Relaxed structures from a DFT study of these cases:
- a Si vacancy with 2 N in place of 2 C beside it near the interface of nitrided SiO2 on the polar faces of 4H-SiC
- a Si vacancy near the interface of nitrided SiO2 on the polar faces of 4H-SiC

They can include metastable forms and reference structures, such as a clean host or a free molecule. Learned potentials proposed many of the starting structures, and made any amorphous part.

A periodic cell (C81H3N15O62Si121, charge +3, net moment 1 μB), relaxed in r2SCAN:
282
Lattice="11.0972 0 0 -0.4268 11.089 0 -0.4669 -0.38 26.8402" pbc="T T T"
C 7.98 0.711 0.543
C 2.015 2.065 0.722
C 6.315 6.518 0.748
C 3.26 7.266 0.658
C 0.219 7.929 0.663
C 10.118 2.948 0.8
N 4.996 1.386 0.932
C 1.2 5.051 0.87
N 8.377 8.794 0.9
N 5.396 9.582 0.875
N 10.537 10.979 0.91
N 7.081 3.617 0.976
N 4.177 4.282 0.983
N 9.233 5.833 1.015
N 2.444 10.267 0.952
Si 7.101 10.029 1.248
Si 9.715 1.15 1.307
Si 6.673 1.909 1.347
Si 5.024 7.888 1.291
Si 1.99 8.596 1.346
Si 10.041 9.312 1.302
Si 1.566 0.344 1.365
Si 3.742 2.588 1.367
Si 0.749 3.327 1.433
Si 8.762 4.138 1.431
Si 5.824 4.774 1.44
Si 2.926 5.494 1.433
Si 8.044 7.09 1.412
Si 4.134 10.78 1.368
Si -0.171 6.237 1.469
C 9.678 1.14 3.221
C 6.701 1.863 3.246
C 4.975 7.778 3.195
C 1.988 8.5 3.229
C 10.123 9.24 3.219
C 7.12 10.035 3.186
C 1.569 0.385 3.261
C 3.7 2.595 3.27
C 0.733 3.336 3.306
C 8.82 4.093 3.303
C 5.842 4.833 3.308
C 2.868 5.567 3.3
C -0.13 6.291 3.32
C 7.965 7.061 3.285
C 4.131 10.744 3.259
Si 8.825 10.5 3.846
Si 6.266 0.151 3.88
Si 3.273 0.877 3.906
Si 0.29 1.609 3.899
Si 8.396 2.36 3.892
Si 5.412 3.093 3.901
Si 2.44 3.831 3.92
Si 10.534 4.563 3.926
Si 7.544 5.328 3.924
Si 4.568 6.064 3.907
Si 1.579 6.788 3.91
Si 9.681 7.54 3.909
Si 6.691 8.308 3.859
Si 3.704 9.023 3.872
Si 0.713 9.758 3.885
C 6.262 0.143 5.785
C 3.272 0.876 5.811
C 0.293 1.609 5.805
C 8.4 2.356 5.792
C 5.415 3.098 5.793
C 2.434 3.84 5.808
C 10.536 4.575 5.809
C 7.546 5.325 5.81
C 4.564 6.067 5.799
C 1.577 6.799 5.806
C 9.678 7.541 5.798
C 6.682 8.286 5.766
C 3.701 9.011 5.776
C 0.719 9.747 5.791
C 8.825 10.489 5.759
Si 1.572 0.377 6.441
Si 9.678 1.12 6.402
Si 6.69 1.866 6.409
Si 3.712 2.605 6.416
Si 0.723 3.345 6.411
Si 8.824 4.086 6.411
Si 5.838 4.827 6.417
Si 2.86 5.566 6.422
Si -0.135 6.307 6.413
Si 7.966 7.052 6.41
Si 4.984 7.787 6.411
Si 2.002 8.522 6.422
Si 10.103 9.264 6.406
Si 7.114 10.001 6.396
Si 4.129 10.734 6.418
C 9.675 1.121 8.299
C 6.683 1.87 8.304
C 3.712 2.606 8.302
C 0.719 3.351 8.297
C 8.822 4.09 8.3
C 5.835 4.824 8.31
C 2.858 5.563 8.316
C -0.138 6.315 8.304
C 7.967 7.05 8.306
C 4.983 7.782 8.305
C 2.002 8.526 8.322
C 10.104 9.27 8.3
C 7.113 9.995 8.294
C 4.125 10.732 8.322
C 1.569 0.366 8.383
Si 7.954 0.631 8.909
Si 4.975 1.37 8.933
Si 2.006 2.115 8.916
Si 10.103 2.854 8.886
Si 7.116 3.596 8.925
Si 4.136 4.326 8.945
Si 1.146 5.088 8.915
Si 9.254 5.817 8.921
Si 6.259 6.55 8.933
Si 3.282 7.287 8.944
Si 0.288 8.044 8.921
Si 8.397 8.774 8.928
Si 5.409 9.497 8.943
Si 10.939 -0.11 8.957
Si 2.441 10.226 9.002
N 10.74 -0.148 10.728
C 7.927 0.632 10.806
C 4.954 1.346 10.84
C 2.054 2.325 10.762
C 10.107 2.829 10.781
C 7.124 3.593 10.828
C 1.137 5.126 10.825
C 9.265 5.815 10.828
C 6.264 6.544 10.834
C 3.276 7.277 10.847
C 0.293 8.102 10.825
C 8.403 8.773 10.828
C 5.41 9.484 10.85
N 2.582 10.088 10.78
C 4.147 4.326 10.863
Si 9.646 1.089 11.319
Si 0.694 3.397 11.336
Si 6.67 1.868 11.434
Si 8.843 4.076 11.418
Si -0.139 6.361 11.447
Si 7.971 7.054 11.427
Si 2.013 8.542 11.443
Si 10.1 9.327 11.425
Si 7.102 9.987 11.443
Si 4.105 10.702 11.445
Si 3.724 2.591 11.493
Si 5.864 4.829 11.473
Si 2.863 5.569 11.457
Si 4.982 7.754 11.483
C 9.679 1.081 13.22
C 0.734 3.21 13.208
C 6.704 1.882 13.306
C 7.987 7.064 13.294
C 1.982 8.499 13.334
C 10.123 9.329 13.344
C 7.092 9.995 13.335
C 3.729 2.6 13.419
C 8.885 4.061 13.351
C 5.905 4.836 13.388
C 2.855 5.555 13.367
C -0.131 6.329 13.379
C 4.966 7.731 13.412
C 4.115 10.72 13.351
Si 0.314 1.468 13.486
C 1.616 0.356 13.922
Si 8.426 2.345 13.899
Si 2.429 3.842 13.857
Si 10.587 4.594 13.862
Si 7.635 5.353 13.93
Si 9.649 7.618 13.941
Si 3.686 8.987 13.935
Si 8.779 10.493 13.928
Si 6.264 0.16 13.955
Si 5.483 3.136 14.027
Si 6.684 8.262 13.979
Si 3.382 0.888 14.123
Si 4.577 5.986 14.055
Si 1.578 6.752 14.063
Si 0.719 9.662 14.104
C 0.829 3.725 14.809
O 8.503 2.153 15.522
H 0.585 2.955 15.547
O 7.949 5.452 15.534
H 6.703 8.256 15.459
O 3.484 8.941 15.554
O 8.607 10.719 15.555
N 6.366 0.42 15.692
O 3.739 0.994 15.716
O 4.53 5.659 15.68
N 9.496 7.782 15.651
N 5.464 3.124 15.773
N 1.638 6.778 15.836
N 0.738 9.355 15.833
Si 7.993 0.738 16.198
Si 2.161 8.398 16.321
Si 5.166 1.492 16.356
Si 8.988 6.32 16.429
O 10.37 5.426 16.622
Si 10.458 8.754 16.728
Si 5.039 4.513 16.755
Si 0.615 6.224 17.174
O 6.138 5.219 17.708
O 0.011 7.64 17.716
O 7.979 0.881 17.767
O 3.937 3.923 17.819
O 8.259 6.768 17.76
O 2.618 8.337 17.834
O 9.767 9.687 17.838
O 5.025 1.562 17.963
Si 6.897 6.38 18.544
O 1.154 5.624 18.592
O 5.994 7.715 18.672
O 0.305 0.644 18.813
Si 4.035 2.597 18.777
O 2.57 1.943 18.919
Si 10.028 10.477 19.233
Si 7.645 0.406 19.284
O 2.077 10.382 19.309
O 6.045 10.368 19.305
Si 2.493 8.824 19.366
Si 1.757 0.714 19.544
Si 5.563 8.864 19.738
O 9.021 -0.231 19.798
O 7.448 5.836 19.948
Si 0.693 6.351 20.027
O 3.973 8.78 19.992
O 7.426 1.758 20.131
O 10.155 6.215 20.115
O 1.45 7.806 20.086
O 4.613 2.852 20.247
O -0.357 9.804 20.559
Si 8.817 5.531 20.765
O 8.936 3.907 20.867
O 1.474 0.837 21.147
O 6.264 8.47 21.13
Si 7.929 2.724 21.348
O 1.207 5.625 21.387
Si 5.136 2.634 21.761
Si 0.233 10.675 21.824
O 6.559 3.396 21.914
O 5.43 1.082 22.148
O 8.591 6.151 22.233
O 7.609 10.445 22.168
O 8.662 1.854 22.504
Si 6.619 9.224 22.499
O 10.549 0.074 22.756
O 4.006 3.134 22.787
O 1.269 9.901 22.804
Si 8.993 0.346 22.998
Si 1.312 5.771 22.988
O 5.306 9.811 23.233
O 2.367 6.917 23.433
Si 5.278 0.239 23.522
Si 7.741 6.634 23.497
O 7.335 8.18 23.46
O 1.841 4.375 23.574
O 6.412 5.72 23.685
O -0.073 6.14 23.734
O 3.722 0.222 23.886
Si 3.196 3.666 24.063
Si 2.031 10.365 24.162
O 8.652 0.035 24.573
O 4.586 7.325 24.743
O 6.144 0.864 24.768
O 4.201 4.696 24.817
Si 5.304 5.868 24.833
O 8.655 6.57 24.819
Si 2.993 7.542 24.768
O 2.546 9.057 24.953
O 1.5 0.136 25.134
O 2.657 2.541 25.097
Si 10.136 6.053 25.073
O -0.055 2.175 25.213
O 8.258 2.389 25.353
Si 7.605 0.877 25.492
O 9.983 4.487 25.474
Si 1.42 1.66 25.677
Si 9.728 2.921 25.814
O 2.519 6.701 26.128
O -0.265 7.172 26.119
O 6.138 5.886 26.224
H 0.778 4.665 26.62

A periodic cell (C81H3N15O62Si121), relaxed in HSE06:
282
Lattice="11.0972 0 0 -0.4268 11.089 0 -0.4669 -0.38 26.8402" pbc="T T T"
C 7.989 0.7 0.561
C 2.028 2.06 0.736
C 3.284 7.292 0.709
C 0.201 7.944 0.698
C 10.127 2.939 0.823
C 6.333 6.519 0.769
C 1.21 5.058 0.89
N 8.371 8.787 0.916
N 5.402 9.567 0.898
N 10.542 10.969 0.925
N 5.004 1.376 0.952
N 7.091 3.608 0.995
N 4.19 4.283 1.001
N 9.244 5.823 1.034
N 2.447 10.249 0.969
Si 9.728 1.133 1.333
Si 5.022 7.855 1.31
Si 10.043 9.287 1.32
Si 7.101 10.008 1.28
Si 1.575 0.323 1.384
Si 6.68 1.901 1.371
Si 3.757 2.587 1.39
Si 0.762 3.33 1.45
Si 2.942 5.517 1.447
Si 8.042 7.077 1.427
Si 1.988 8.55 1.355
Si 4.135 10.758 1.391
Si 8.771 4.136 1.455
Si 5.838 4.778 1.456
Si -0.165 6.249 1.488
C 9.681 1.133 3.235
C 4.988 7.774 3.22
C 10.122 9.239 3.231
C 7.124 10.03 3.205
C 1.574 0.378 3.271
C 6.708 1.854 3.259
C 3.709 2.589 3.282
C 0.741 3.331 3.314
C 8.826 4.087 3.318
C 5.852 4.83 3.319
C 2.878 5.566 3.312
C -0.124 6.289 3.336
C 7.973 7.058 3.298
C 1.987 8.498 3.25
C 4.136 10.733 3.275
Si 6.271 0.14 3.897
Si 3.279 0.867 3.916
Si 0.298 1.601 3.907
Si 8.403 2.352 3.906
Si 5.425 3.09 3.91
Si 2.45 3.831 3.926
Si 10.541 4.562 3.934
Si 7.552 5.329 3.937
Si 4.578 6.064 3.922
Si 1.586 6.787 3.925
Si 9.684 7.539 3.921
Si 6.693 8.299 3.877
Si 3.704 9.005 3.883
Si 0.718 9.74 3.895
Si 8.833 10.486 3.863
C 6.268 0.137 5.796
C 3.278 0.869 5.811
C 0.298 1.602 5.801
C 8.407 2.35 5.796
C 5.432 3.094 5.792
C 2.443 3.835 5.804
C 10.54 4.573 5.807
C 7.551 5.325 5.814
C 4.574 6.063 5.806
C 1.583 6.792 5.813
C 9.681 7.539 5.805
C 6.688 8.283 5.782
C 3.705 9.003 5.787
C 0.722 9.736 5.794
C 8.829 10.48 5.766
Si 1.573 0.362 6.44
Si 9.684 1.108 6.404
Si 6.7 1.859 6.423
Si 3.728 2.602 6.406
Si 0.727 3.34 6.404
Si 8.826 4.085 6.411
Si 5.846 4.823 6.428
Si 2.871 5.562 6.425
Si -0.134 6.306 6.416
Si 7.972 7.051 6.425
Si 4.989 7.784 6.428
Si 2.005 8.514 6.436
Si 10.109 9.26 6.421
Si 7.121 9.998 6.415
Si 4.133 10.727 6.428
C 9.681 1.104 8.28
C 6.696 1.862 8.311
C 3.737 2.604 8.27
C 0.722 3.346 8.272
C 8.82 4.091 8.283
C 5.84 4.821 8.314
C 2.872 5.558 8.303
C -0.139 6.314 8.291
C 7.973 7.045 8.314
C 4.986 7.777 8.318
C 2.004 8.513 8.331
C 10.11 9.264 8.31
C 7.119 9.994 8.307
C 4.131 10.725 8.324
C 1.572 0.346 8.357
Si 7.974 0.629 8.938
Si 4.984 1.366 8.938
Si 2.03 2.096 8.852
Si 10.089 2.839 8.855
Si 7.123 3.593 8.935
Si 1.155 5.098 8.892
Si 9.262 5.808 8.93
Si 6.265 6.545 8.946
Si 0.288 8.032 8.941
Si 8.403 8.771 8.944
Si -0.155 -0.111 8.973
Si 4.138 4.319 8.954
Si 3.284 7.274 8.965
Si 5.416 9.493 8.957
Si 2.444 10.216 9.004
C 2.101 2.305 10.645
N 10.748 -0.152 10.731
C 10.085 2.814 10.702
C 7.965 0.638 10.831
C 4.96 1.343 10.834
C 7.129 3.592 10.827
C 1.146 5.139 10.757
C 9.272 5.805 10.829
C 6.271 6.542 10.839
C 0.289 8.086 10.842
C 8.409 8.769 10.835
N 2.59 10.072 10.77
C 4.15 4.325 10.864
C 3.275 7.258 10.869
C 5.419 9.481 10.856
Si 0.708 3.359 11.15
Si 9.708 1.113 11.397
Si 6.678 1.864 11.434
Si 8.863 4.057 11.426
Si 7.983 7.047 11.431
Si 10.106 9.332 11.438
Si 4.106 10.699 11.441
Si 3.706 2.591 11.487
Si 5.863 4.823 11.477
Si 2.84 5.536 11.49
Si -0.126 6.32 11.478
Si 4.982 7.748 11.493
Si 2.01 8.534 11.454
Si 7.116 9.997 11.451
C 0.737 3.312 12.874
C 9.736 1.161 13.29
C 6.675 1.888 13.301
C 8.901 4.053 13.339
C 7.994 7.063 13.294
C 1.962 8.522 13.345
C 7.104 10.013 13.337
C 4.1 10.719 13.342
C 3.677 2.613 13.399
C 5.902 4.836 13.388
C 2.818 5.509 13.423
C -0.134 6.27 13.422
C 4.961 7.726 13.415
C 10.118 9.34 13.352
Si 6.248 0.166 13.934
Si 0.331 1.856 13.935
Si 8.411 2.353 13.889
Si 2.2 3.748 13.891
Si -0.38 4.399 13.88
Si 7.662 5.334 13.912
Si 9.673 7.599 13.935
Si 3.674 8.987 13.928
Si 8.804 10.56 13.926
C 1.558 0.454 13.962
Si 5.426 3.135 13.994
Si 6.694 8.268 13.964
Si 3.346 0.906 14.088
Si 4.547 5.965 14.051
Si 1.559 6.744 14.064
Si 0.704 9.739 14.108
C 0.702 3.361 15.185
H 6.712 8.264 15.444
O 8.428 2.18 15.528
O 7.955 5.451 15.524
O 3.471 8.929 15.548
O 8.588 10.736 15.564
N 6.339 0.416 15.678
O 3.722 0.987 15.689
O 4.547 5.672 15.69
N 9.504 7.779 15.652
N 5.425 3.122 15.755
N 1.625 6.778 15.849
N 0.729 9.377 15.837
Si 7.962 0.753 16.17
Si 5.137 1.491 16.317
H 0.676 3.344 16.272
Si 2.129 8.408 16.293
Si 8.988 6.321 16.412
Si 5.028 4.505 16.732
O 10.352 5.439 16.685
Si -0.628 8.753 16.71
Si 0.605 6.24 17.17
O 7.947 0.878 17.749
O 6.129 5.193 17.71
O 8.232 6.775 17.735
O 0.015 7.656 17.729
O 3.941 3.929 17.831
O 2.594 8.384 17.816
O 9.776 9.679 17.838
O 4.997 1.553 17.934
Si 6.891 6.361 18.518
O 1.152 5.641 18.601
O 5.98 7.689 18.686
O 0.298 0.65 18.81
Si 4.028 2.589 18.753
O 2.556 1.952 18.92
Si 7.636 0.393 19.25
Si 10.023 10.479 19.215
Si 2.477 8.836 19.346
O 6.046 10.347 19.294
O 2.072 10.397 19.349
Si 1.744 0.727 19.541
Si 5.55 8.852 19.726
O 9.014 -0.228 19.773
O 7.452 5.822 19.925
Si 0.686 6.366 20.02
O 3.96 8.78 19.971
O 7.413 1.733 20.119
O 10.148 6.207 20.124
O 1.441 7.823 20.083
O 4.601 2.807 20.238
O -0.371 9.833 20.564
Si 8.81 5.511 20.747
O 8.924 3.883 20.841
O 1.447 0.872 21.14
O 6.23 8.477 21.133
Si 7.914 2.706 21.323
O 1.19 5.66 21.396
Si 5.127 2.618 21.749
Si 0.223 10.706 21.82
O 6.547 3.387 21.882
O 5.445 1.082 22.17
O 8.569 6.102 22.222
O 7.641 10.411 22.161
O 8.633 1.839 22.489
Si 6.63 9.211 22.496
O 10.544 0.1 22.759
O 4.001 3.122 22.774
O 1.266 9.943 22.798
Si 8.984 0.342 22.999
Si 1.293 5.777 23
O 5.348 9.823 23.255
O 7.348 8.146 23.427
Si 5.298 0.241 23.545
O 1.843 4.367 23.532
Si 7.734 6.596 23.491
O 2.335 6.917 23.461
O 6.399 5.703 23.69
O -0.092 6.108 23.755
O 3.74 0.215 23.885
Si 3.19 3.667 24.047
Si 2.04 10.37 24.162
O 8.634 0.026 24.565
O 4.579 7.323 24.685
O 6.154 0.867 24.79
O 4.194 4.692 24.791
Si 5.29 5.873 24.841
O 8.644 6.535 24.805
Si 2.985 7.528 24.799
O 2.553 9.059 24.926
O 1.52 0.148 25.133
O 2.648 2.549 25.082
Si 10.127 6.049 25.111
O -0.046 2.173 25.237
O 8.281 2.365 25.37
Si 7.614 0.864 25.522
O 9.977 4.473 25.494
Si 1.431 1.663 25.699
Si 9.739 2.914 25.848
O 2.541 6.724 26.144
O -0.3 7.141 26.145
O 6.103 5.887 26.228
H 0.782 4.681 26.641

A periodic cell (C81H3N15O62Si121, charge -1, net moment 1 μB), relaxed in HSE06:
282
Lattice="11.0972 0 0 -0.4268 11.089 0 -0.4669 -0.38 26.8402" pbc="T T T"
C 7.989 0.702 0.56
C 2.028 2.061 0.735
C 3.284 7.293 0.709
C 0.2 7.946 0.697
C 10.127 2.94 0.823
C 6.332 6.521 0.769
C 1.21 5.059 0.888
N 8.37 8.788 0.914
N 5.401 9.568 0.896
N 10.542 10.971 0.923
N 5.003 1.377 0.951
N 7.091 3.609 0.993
N 4.189 4.284 0.999
N 9.243 5.825 1.031
N 2.447 10.25 0.967
Si 9.728 1.134 1.335
Si 5.021 7.856 1.313
Si 10.043 9.288 1.323
Si 7.1 10.009 1.283
Si 1.575 0.324 1.387
Si 6.68 1.903 1.373
Si 3.757 2.589 1.393
Si 2.942 5.518 1.449
Si 8.042 7.078 1.428
Si 1.987 8.551 1.357
Si 4.135 10.759 1.394
Si 0.762 3.332 1.451
Si 8.77 4.137 1.457
Si 5.838 4.779 1.459
Si -0.166 6.251 1.489
C 9.681 1.135 3.233
C 4.987 7.775 3.219
C 1.986 8.499 3.249
C 10.122 9.24 3.229
C 7.124 10.032 3.204
C 1.574 0.379 3.27
C 6.708 1.856 3.258
C 3.708 2.59 3.281
C 0.741 3.333 3.313
C 8.825 4.089 3.316
C 5.851 4.831 3.318
C 2.878 5.567 3.311
C -0.125 6.291 3.334
C 7.973 7.059 3.296
C 4.136 10.735 3.274
Si 6.271 0.142 3.901
Si 3.278 0.868 3.919
Si 0.298 1.602 3.91
Si 8.403 2.353 3.909
Si 5.425 3.091 3.913
Si 2.45 3.832 3.93
Si 10.541 4.564 3.937
Si 7.551 5.331 3.94
Si 4.578 6.065 3.926
Si 1.586 6.789 3.929
Si 9.684 7.54 3.924
Si 6.693 8.3 3.881
Si 3.704 9.007 3.887
Si 0.717 9.741 3.898
Si 8.832 10.488 3.866
C 6.268 0.139 5.795
C 3.278 0.87 5.81
C 0.298 1.603 5.799
C 8.406 2.352 5.795
C 5.431 3.095 5.791
C 2.443 3.836 5.803
C 10.539 4.574 5.805
C 7.55 5.327 5.813
C 4.574 6.065 5.805
C 1.583 6.793 5.811
C 9.681 7.54 5.803
C 6.688 8.285 5.781
C 3.705 9.005 5.787
C 0.721 9.738 5.792
C 8.829 10.481 5.764
Si 1.573 0.363 6.447
Si 9.683 1.11 6.409
Si 6.7 1.861 6.43
Si 3.728 2.603 6.413
Si 0.727 3.342 6.409
Si 8.826 4.087 6.417
Si 5.845 4.824 6.435
Si 2.871 5.563 6.431
Si -0.134 6.307 6.421
Si 7.972 7.052 6.431
Si 4.988 7.785 6.434
Si 2.004 8.515 6.441
Si 10.109 9.261 6.426
Si 7.122 10 6.422
Si 4.134 10.729 6.434
C 9.68 1.106 8.277
C 6.695 1.864 8.312
C 3.737 2.604 8.27
C 0.722 3.348 8.269
C 8.82 4.093 8.282
C 5.839 4.821 8.315
C 2.873 5.56 8.302
C -0.139 6.316 8.29
C 7.973 7.047 8.315
C 4.986 7.779 8.318
C 2.004 8.513 8.328
C 10.11 9.264 8.307
C 7.12 9.995 8.307
C 4.132 10.726 8.322
C 1.572 0.347 8.355
Si 7.974 0.632 8.946
Si 4.982 1.367 8.948
Si 2.029 2.097 8.861
Si 10.09 2.84 8.861
Si 7.123 3.594 8.943
Si 1.156 5.1 8.897
Si 9.262 5.81 8.937
Si 0.288 8.035 8.949
Si -0.157 -0.111 8.977
Si 4.136 4.319 8.963
Si 6.265 6.546 8.953
Si 3.283 7.276 8.973
Si 8.405 8.773 8.953
Si 5.416 9.496 8.966
Si 2.447 10.215 9.01
C 2.099 2.31 10.645
C 10.086 2.817 10.701
N 10.307 10.935 10.72
C 7.965 0.641 10.831
C 4.956 1.345 10.837
C 7.13 3.593 10.828
C 1.147 5.146 10.753
C 9.274 5.807 10.829
C 6.272 6.543 10.84
C 0.291 8.09 10.842
C 8.411 8.77 10.837
N 2.602 10.061 10.759
C 4.15 4.324 10.866
C 3.275 7.26 10.87
C 5.42 9.484 10.858
Si 0.71 3.364 11.158
Si 9.714 1.115 11.407
Si 6.676 1.863 11.442
Si 8.867 4.057 11.434
Si 7.985 7.049 11.437
Si 3.695 2.587 11.507
Si 5.862 4.822 11.482
Si 2.84 5.538 11.496
Si -0.123 6.324 11.486
Si 4.983 7.751 11.498
Si 2.009 8.54 11.47
Si 10.112 9.339 11.453
Si 7.118 10 11.458
Si 4.101 10.701 11.458
C 0.731 3.323 12.874
C 9.74 1.165 13.288
C 6.676 1.888 13.305
C 8.902 4.055 13.341
C 7.998 7.064 13.297
C 7.108 10.016 13.339
C 3.677 2.616 13.407
C 5.903 4.835 13.389
C 2.819 5.513 13.422
C -0.134 6.274 13.421
C 4.965 7.726 13.415
C 1.962 8.524 13.354
C 10.121 9.342 13.359
C 4.103 10.718 13.35
Si 6.241 0.163 13.934
C 1.564 0.452 13.855
Si 0.394 1.818 13.911
Si 8.421 2.35 13.888
Si 2.195 3.748 13.895
Si -0.37 4.391 13.888
Si 7.662 5.333 13.911
Si 9.682 7.608 13.936
Si 3.671 8.991 13.929
Si 8.817 10.565 13.923
Si 5.416 3.13 13.991
Si 4.546 5.966 14.047
Si 6.697 8.271 13.962
Si 3.275 0.887 14.079
Si 1.559 6.75 14.06
Si 0.724 9.82 14.098
C 0.708 3.371 15.18
H 6.714 8.262 15.443
O 8.429 2.184 15.529
O 7.945 5.451 15.528
O 3.481 8.907 15.552
O 8.59 10.735 15.565
N 6.346 0.413 15.681
O 3.733 0.989 15.68
O 4.553 5.674 15.69
N 9.504 7.771 15.656
N 5.434 3.122 15.756
N 0.732 9.357 15.839
N 1.626 6.762 15.851
Si 7.967 0.753 16.161
Si 5.134 1.486 16.303
H 0.694 3.371 16.269
Si 2.124 8.402 16.282
Si 8.986 6.317 16.409
Si 5.028 4.5 16.722
O 10.339 5.43 16.702
Si -0.612 8.741 16.704
Si 0.603 6.228 17.161
O 7.958 0.876 17.746
O 6.121 5.187 17.719
O 8.228 6.77 17.738
O 0.012 7.638 17.738
O 3.939 3.927 17.829
O 2.596 8.369 17.812
O 9.779 9.66 17.843
O 5.003 1.551 17.93
Si 6.887 6.356 18.512
O 1.151 5.629 18.601
Si 4.03 2.583 18.737
O 5.977 7.684 18.689
O 0.292 0.646 18.816
O 2.558 1.947 18.921
Si 7.64 0.389 19.238
Si 10.021 10.468 19.209
Si 2.476 8.828 19.332
O 6.047 10.345 19.295
O 2.067 10.389 19.35
Si 1.743 0.721 19.532
Si 5.545 8.851 19.72
O 9.014 -0.235 19.775
O 7.446 5.822 19.927
Si 0.684 6.365 20.006
O 3.957 8.782 19.97
O 7.413 1.725 20.119
O 10.145 6.206 20.127
O 1.444 7.819 20.085
O 4.598 2.803 20.231
O -0.375 9.827 20.567
Si 8.806 5.51 20.74
O 8.921 3.882 20.841
O 1.45 0.867 21.137
O 6.223 8.478 21.132
Si 7.912 2.701 21.317
O 1.184 5.66 21.391
Si 5.124 2.614 21.738
Si 0.222 10.704 21.813
O 6.545 3.381 21.879
O 5.441 1.079 22.169
O 8.566 6.096 22.221
O 7.643 10.407 22.165
O 8.631 1.838 22.488
Si 6.627 9.209 22.493
O 10.546 0.101 22.759
O 4.002 3.12 22.77
O 1.263 9.943 22.799
Si 8.986 0.342 22.996
Si 1.289 5.777 22.991
O 5.349 9.823 23.259
O 7.342 8.142 23.425
Si 5.299 0.241 23.544
O 1.842 4.369 23.526
Si 7.733 6.592 23.487
O 2.331 6.917 23.459
O 6.398 5.699 23.691
O -0.092 6.107 23.754
O 3.741 0.213 23.889
Si 3.188 3.667 24.039
Si 2.038 10.37 24.16
O 8.636 0.028 24.565
O 4.576 7.321 24.677
O 6.155 0.869 24.788
O 4.191 4.692 24.786
Si 5.288 5.872 24.839
O 8.643 6.534 24.802
Si 2.982 7.527 24.796
O 2.551 9.058 24.924
O 1.52 0.149 25.133
O 2.645 2.55 25.077
Si 10.126 6.05 25.11
O -0.046 2.174 25.237
O 8.28 2.367 25.369
Si 7.615 0.865 25.522
O 9.976 4.473 25.491
Si 1.431 1.664 25.699
Si 9.738 2.915 25.849
O 2.542 6.725 26.143
O -0.302 7.143 26.143
O 6.098 5.89 26.227
H 0.783 4.683 26.639
